DFT results

Dy2Pd3ZnSi4 (P-4m2)
functional: HISS
density of states within about 0.2 eV of the Fermi level: 0.231 states/eV per atom
spin polarisation near the Fermi level: -1.55 %
largest spin moment on one atom: 5.048 μB